Calculated properties

When a mercury substitutional on titanium (Hg_Ti) in rutile TiO2 (P4_2/mnm, No. 136) (μ_tot(q = +1) = 1 μB, μ_tot(q = 0) = 0 μB) is calculated with hybrid DFT (HSE06) (remark: one charge is never the lowest (negative U); depends on the cell's size; the host also self-traps holes; such energies were too low in their lab check), the vertical valence-band-to-defect transition energy, initial charge +1 is 1.81 eV. When an interstitial nitrogen atom (N_i) in ordered Hf0.5Zr0.5O2 (Pc, No. 7) (μ_tot(q = -1) = 0 μB, μ_tot(q = -2) = 1 μB) is calculated with HISS (remark: one charge is never the lowest (negative U); such values missed their lab check), the vertical photoionization energy for electron emission from charge state -2 is 4.95 eV. We ran DFT (r2SCAN) on a gold substitutional on zirconium (Au_Zr) in m-ZrO2 (μ_tot(q = -4) = 1 μB, μ_tot(q = -5) = 0 μB) (remark: it has rearranged away from the named sites; one charge is never the lowest (negative U); an unsure charge correction; such energies were too low in their lab check) and found that its vertical photoionization energy for electron emission from charge state -5 is 2.03 eV. We ran DFT (r2SCAN) on Hf on Al's site in wurtzite AlN (P63mc) (net spin 0 μB at charge +1 and 1 μB at charge 0) (remark: such energies were too low in their lab check) and found that its vertical photoionization energy for electron emission from charge state 0 is 1.64 eV and its classical (Franck-Condon) emission energy for radiative hole capture at charge 0 is 3.26 eV. When C on Si's site next to F on O's site in α-quartz SiO2 (P3221) (net spin 1 μB at charge 0 and 0 μB at charge -1, in a metastable form at charge -1) is calculated with HISS (remark: it has rearranged away from the named sites; such values missed their lab check), the vertical photoionization energy for electron emission from charge state -1 is 3.66 eV and the classical (Franck-Condon) emission energy for radiative hole capture at charge -1 is 5.31 eV. When an aluminum substitutional on hafnium adjacent to an aluminum substitutional on hafnium (Al_Hf–Al_Hf) in monoclinic HfO2 (P2_1/c, No. 14) (total magnetic moment 1 μB for q = -1 and 0 μB for q = -2, metastable configuration at q = -2) is calculated with hybrid DFT (HSE06) (remark: one charge is never the lowest (negative U); the host also self-traps holes; such energies were too low in their lab check), the vertical valence-band-to-defect transition energy, initial charge -1 is 3.21 eV. When vanadium (V, which isn't a vacancy) on La's site in hexagonal La2O3 (P-3m1) (net spin 1 μB at charge +3 and 0 μB at charge +2) is calculated with DFT (r2SCAN) (remark: one charge would lose its carrier to a band; the host also self-traps holes; such energies were too low in their lab check), the vertical valence-band-to-defect transition energy, initial charge +3 is 0.73 eV. When an interstitial hydrogen atom adjacent to a silicon substitutional on aluminum (H_i–Si_Al) in alpha-Al2O3 (R-3c, No. 167) (μ_tot(q = +2) = 0 μB, μ_tot(q = +1) = 1 μB) is calculated with hybrid DFT (HSE06) (remark: it has rearranged away from the named sites; one charge is never the lowest (negative U); the pair isn't bound at some charges; such energies were too low in their lab check), the vertical photoionization energy for electron emission from charge state +1 is 6.62 eV and the classical (Franck-Condon) emission energy for radiative hole capture at charge +1 is 1.49 eV. When a bismuth substitutional on yttrium (Bi_Y) in cubic Y2O3 (Ia-3, No. 206) (Y site surrounded by 6 O atoms averaging 2.28 Å away, m_tot(q = -2) = 0 μB, m_tot(q = -3) = 1 μB, q = -3 not in its ground-state configuration) is calculated with DD-r2SCAN (remark: one charge is never the lowest (negative U); such values missed their lab check), the vertical photoionization energy for electron emission from charge state -3 is 2.07 eV. We ran HISS on As on Ga's site in β-Ga2O3 (C2/m) (on the Ga site with 4 O neighbours at a mean 1.84 Å, net spin 0 μB at charge +2 and 1 μB at charge +1) (remark: one charge is never the lowest (negative U); such values missed their lab check) and found that its vertical photoionization energy for electron emission from charge state +1 is 3.41 eV. We ran hybrid DFT (HSE06) on a nitrogen substitutional on oxygen (N_O) in bixbyite In2O3 (μ_tot(q = +5) = 0 μB, μ_tot(q = +4) = 1 μB) (remark: it has rearranged away from the named sites; an unsure charge correction; the same atoms are lower as another defect; the host also self-traps holes; such energies were too low in their lab check) and found that its vertical valence-band-to-defect transition energy, initial charge +5 is 1.62 eV.